cleavage of the indium-nitrogen (In-N) bond of the InN model cluster In(OH)₂(H₂O)-NHIn(OH)₂(H₂O) by H₂O₂ in water, the O-O bond of H₂O₂ remaining whole, extra explicit waters: 3, etchant: 1 M, path: new group binds to the metal first / ωB97M-V/SMD//B3LYP-D4 (remark: this method missed its lab check; includes the metal's uptake of water; the metal may hold too few waters; forms with a further bridge, which can be much lower, were left out) / ΔG of the reactant complex vs. separated reactants (25 °C): -39.1 kJ mol⁻¹ / ΔG_TS1 referenced to the separate reactants (In–O bond making and H transfer, T = 25 °C): -16.1 kJ mol⁻¹ / free energy at 25 °C of the intermediate with the bond unbroken and a new non-aqua ligand on the metal centre, relative to the isolated reactants: -36.4 kJ mol⁻¹ / Gibbs energy of the In–N cleavage transition state (TS2) at 25 °C measured from the reactants at infinite separation: 20.6 kJ mol⁻¹ / Gibbs free energy change from the separated reactants to the product complex at 25 °C: -48.6 kJ mol⁻¹
tetragonal rutile SnO₂, zinc-on-tin substitution paired with an antimony-on-tin substitution, energetically preferred configuration in each charge state / HSE06 hybrid DFT (remark: not checked against measurements) / relaxation volume ΔV_rel of the +1 charge state, Fermi energy at the valence band edge: -0.2 Å3 / relaxation volume (charge state +1, electron reservoir at the CBM): 8.6 Å3
elementary step *SiBr₂N(CH₃)₂ → *SiBrN(CH₃)₂ + *Br on the Si/Ti-terminated (131) facet of TiSi₂ (C54 structure, a < b < c) / rev-vdW-DF2 (remark: this method missed its lab check; a bond is so stretched that an adsorbate may be little more than its pieces; the path may not begin at the reactant's pose) / barrier height from the adsorbed reactant to the transition state: 0.01 eV
unsupported 6-cation-layer (001) slab cleaved from ferroelectric o-Hf₀.₅Zr₀.₅O₂ (Pca21), polarization along c, alternating Hf and Zr planes, 1×2 surface cell, 2 × (OH⁻ on +P, H⁺ on −P), 2 Lu on Hf sites and 1 O vacancy per 53 Å² cell, dopants in the surface cation layer on the +P side / r2SCAN on r2SCAN+rVV10 geometries (remark: not checked against measurements; includes a lasting rearrangement of the host; sensitive to the arrangement of H) / doping-induced change in the vacuum level difference (positive polar surface minus negative polar surface): 0.50 eV
hydrogenated amorphous silicon carbonitride (SiCN:H) with 21% H (modelled as Si46N32C26H28), reaction Si-C + H2 → Si-H + H-C of one molecule with one Si-C bond, at one 1.9 Å bond picked for a low product, with the attacked Si bonded to 2 N and 2 C, and the leaving C to 3 Si at angles of 110° and 117° to the bond, in the product / r2SCAN+rVV10 (remark: the glass is a bond-switching model; other bonds change too) / Bader charge on the attacked Si atom: 2.90 e / Bader charge on the leaving C atom: -2.04 e / Bader charge q of the attacking H from the incoming molecule: -0.70 e / QTAIM charge of the transferred H atom: 0.04 e
the reaction TiF4* + SiI3* → TiF3* + SiFI3* on Si/Ti-terminated Ti5Si3(0001) / harmonic transition-state theory on rev-vdW-DF2 (remark: this method missed its lab check on barriers; the program warned about an electronic state) / log10 of the forward rate constant in site⁻¹ s⁻¹ at 200 °C and unit coverages: -6.7 / log10 of the forward rate constant in site⁻¹ s⁻¹ at 300 °C and unit coverages: -3.2 / log10 of the forward rate constant in site⁻¹ s⁻¹ at 400 °C and unit coverages: -0.8 / 300 °C reverse rate constant per site at unit coverages, log10(k/s⁻¹): 11.1
aluminum nitride (AlN), silicon-on-aluminum substitution paired with a beryllium-on-aluminum substitution, charge 0, C1 symmetry, local vibrational mode: the highest of 2, mostly of atoms other than the defect's Si and Be, in a phonon gap / r2SCAN meta-GGA / modal KE fraction (N neighbour, 1.78 Å from defect Si): 0.16 / modal KE fraction (N neighbour, 1.80 Å from defect Si): 0.16 / modal KE fraction (N neighbour, 1.79 Å from defect Si): 0.06 / KE(defect Be)/KE(mode): 0.03
gaseous PbH4, name: lead tetrahydride / binary-encounter-Bethe (BEB) theory on G0W0 levels//ωB97X-D3(BJ) (remark: not checked against measurements; too low, as an outer core shell is left out) / electron-impact total ionization cross section (TICS) at 12 eV: 0.151 Å² / electron-impact total ionization cross section (TICS) at 15 eV: 1.42 Å² / electron-impact total ionization cross section (TICS) at 20 eV: 3.14 Å² / electron-impact total ionization cross section (TICS) at 30 eV: 5.15 Å² / electron-impact total ionization cross section (TICS) at 50 eV: 6.14 Å² / electron-impact total ionization cross section (TICS) at 70 eV: 6.01 Å²
hafnium zirconium oxide (HfZrO₄) (space group Pc, monoclinic), interstitial hydrogen atom paired with a scandium-on-hafnium substitution, polar orthorhombic phase, Hf and Zr in alternate (001) planes, charge -1, spin 1/2, about C1 symmetry, nucleus: Hf with 7 O at 2.04 to 2.28 Å and 1 H at 2.42 Å, 3.36 Å from the atom with the most spin / r2SCAN on HSE06 geometries (remark: this charge is never the stable one) / spin density integrated over the atom's Voronoi cell: 0.041 electrons
MoO2Cl2 adsorbed on Si-terminated Mo3Si(110) precovered with 7.4 Cl per nm², 1.35 nm² cell / RPBE//rev-vdW-DF2 (remark: the same calculation in rev-vdW-DF2 missed its lab check on clean surfaces; the layer rearranges into a higher form than its reference, and a lower one may exist; it may split as it lands) / ΔΔE_ads vs. clean surface (positive = weaker binding): 2.72 eV
amorphous Ga-Zn oxide (Ga:Zn = 1:2), O atom (bonded to 2 Ga and 1 Zn; 3.20 Å from the defect) at interstitial H (charge -1; as a hydroxyl; nearest metals Zn at 2.4 Å, Zn at 2.4 Å, Zn at 2.7 Å, Zn at 2.9 Å and Ga at 3.3 Å) / r2SCAN meta-GGA (remark: not checked against measurements; a learned potential made the glass; metals trap two of the electrons, and in HSE06 such forms are almost never as stable as charge +1; includes a lasting rearrangement of the glass; without the cell's charged background, about 0.2 eV higher per unit of positive charge; with the core hole its sign may differ) / initial-state O 1s core-level binding energy shift relative to the O average in the defect-free film: 0.09 eV / O 1s BE shift (initial state only, same atom, defective minus pristine): 0.11 eV
gaseous PbI2, name: lead diiodide / binary-encounter-Bethe (BEB) theory on G0W0 levels//ωB97X-D3(BJ) (remark: not checked against measurements; too low, as an outer core shell is left out) / Maxwellian EII rate coefficient at kT_e = 2 eV: 1.3e-15 m³/s / Maxwellian EII rate coefficient at kT_e = 3 eV: 8.2e-15 m³/s / Maxwellian EII rate coefficient at kT_e = 5 eV: 4.1e-14 m³/s / Maxwellian EII rate coefficient at kT_e = 10 eV: 1.6e-13 m³/s
alpha-cristobalite SiO₂ (101) surface carrying 4.9 × 10¹⁴ single silanols/cm², band of the O-H stretch of hydrogen-bonded OH bonded to Si (mixed with the O-H stretch of weakly hydrogen-bonded OH bonded to Hf and Si; one mode per cell) at the reacting site after the step O-HfCl3* + Me2NNH2 → O-HfCl2(NHNMe2)* + HCl (earlier: HfCl4 binds at O-H and loses Cl as HCl), 1.6 nm² per periodic cell / rev-vdW-DF2 (remark: the product may have lower forms) / bond length averaged over the stretching bonds: 0.981 Å
amorphous In-Ga oxide (In:Ga = 3:1), Ga atom (bonded to 4 O; 3.87 Å from the defect) at an O vacancy (charge 0; the missing O was bonded to 3 In; nearest metals In at 1.6 Å, In at 1.8 Å, In at 2.3 Å, Ga at 3.6 Å and In at 3.8 Å) / r2SCAN meta-GGA (remark: not checked against measurements; a learned potential made the glass; with the core hole its sign may differ) / initial-state Ga 1s core-level binding energy shift relative to the Ga average in the defect-free film: 0.03 eV / Ga 1s BE shift (initial state only, same atom, defective minus pristine): -0.01 eV
amorphous indium-zinc oxide (1:1 In:Zn), O atom (bonded to 4 In at 2.13 to 2.34 Å), non-defective cell, melt-quench realization 6 / r2SCAN with semicore states (remark: such values missed their lab check; a learned potential made the glass) / ¹⁷O QCC (C_Q): -2.84 MHz
gas-phase dissociation Y(NH2)(NMe2)2 → Y(NMe2)2 + NH2 / ωB97M-V//ωB97X-D3(BJ) (remark: not checked against measurements) / BDE at 0 K: 4.22 eV
the aqueous cleavage of the Si-C bond of Si(CH3)(OH)2-CH3 (a cluster model of a low-k organosilicate) by acid hydrolysis with H3O⁺, 3 further explicit waters, etchant at 1 mol/L, dissociative path / ωB97M-V/SMD//B3LYP-D4 (remark: this method missed its lab check; no saddle was found, so a constrained structure stands in for it; probably too high, as the hydronium must stay beside the bond) / ΔG‡(TS2) with respect to the separated reactants for Si–O bond formation at 25 °C: 114.9 kJ mol⁻¹
cubic ZnS (F-43m) doped with Br on 1.56% of the S sites (4.0×10²⁰ cm⁻³), periodic charge-neutral doping, pristine r2SCAN lattice constants, SOC not included / r2SCAN meta-GGA (remark: the same calculation in HSE06 missed its lab check) / calculated Eg(doped) − Eg(undoped), taken between host-like band edges: -0.017 eV
one additional Ar atom incorporated in an amorphous TiSi matrix, single-cell result, most stable binding site, local environment Ti 2.50, Ti 2.67, Si 3.13 Å, without zero-point energy / PBEsol on rescaled r2SCAN geometries (remark: not checked against measurements; a site's energy may be too low, if the glass itself settled; a most stable site has a host atom moved to another place, and a lower one may have been missed; a learned potential made the glass) / incorporation energy at the most stable site per atom, relative to Ar gas: 4.66 eV
interstitial H near the interface of SiO2 on GaN(1-100), 5.3 Å into the GaN from interface 1, bonded to 1 N at charge +1, bonded to 3 Ga at charge -1 / HSE06 hybrid DFT (remark: one site in one model; a metastable level; this method missed its lab check) / thermodynamic charge-state transition energy (0/-1) from the valence band top of GaN: 1.92 eV / thermodynamic transition level (0/-1), energy below the conduction band edge of GaN: 1.29 eV / thermodynamic transition level ε(0/-1) relative to the valence band maximum of amorphous SiO₂: 2.81 eV / EC − Et (0/-1, a-SiO₂): 4.66 eV
hydroxylated monoclinic ZrO₂(-111) surface (4.5 bridging OH/nm²), surface O atom (bonded to 3 Zr, and to Si of the adsorbate; 0.9 Å below the adsorbate-free surface's top heavy atom) beside the adsorbed product of the step O-H* + SiH2Cl2 → O-SiH2Cl* + HCl, areal coverage of 0.75 per square nanometer / r2SCAN ΔSCF on r2SCAN+rVV10 geometries (remark: its lab check passed, but had no case like this; the product may have lower forms) / O 1s BE (vs. E_vac of the adsorbate-free surface, one-point calibration to experiment): 535.29 eV / O 1s CLS relative to the substrate component: 0.63 eV / initial-state O 1s chemical shift referenced to the substrate signal: 0.23 eV / final-state (screening) contribution to the O 1s binding energy shift from the substrate line: 0.40 eV
hydrogen interstitial (H_i) in a-In-Ga-Zn-O with In:Ga:Zn = 3:2:1, EF at CBM, ½H₂ as reference state, 174-atom structure no. 1 / HISS (remark: a learned potential made the glass; not checked against measurements) / defect formation energy at the lowest-energy site, q = +1: -0.90 eV
AlH(CH3) adsorbed on Al/Ir-terminated IrAl(110) precovered with 9.8 F per nm², 1.02 nm² cell / r2SCAN+rVV10//rev-vdW-DF2 (remark: the same calculation in rev-vdW-DF2 missed its lab check on clean surfaces; the surface itself rearranges; the layer rearranges into a higher form than its reference, and a lower one may exist; the layer has a lower arrangement that the search missed; the search may have missed a lower arrangement of the layer; may include a further rebuilding of the surface) / formation energy from bulk Al and gaseous CH₄: -3.57 eV
(2×2)-O/Ru(0001) (0.25 ML, hcp hollow), surface O atom (bonded to 3 Ru, and to Hf of the adsorbate; 0.1 Å above the adsorbate-free surface's top heavy atom) beside intact adsorbed Hf(OtBu)4, areal coverage of 0.57 per square nanometer / RPBE ΔSCF on r2SCAN+rVV10 geometries (remark: its lab check passed, but had no case like this; a bond of the surface opens) / O 1s binding energy (referenced to the Fermi level, calibrated to one measured line): 530.61 eV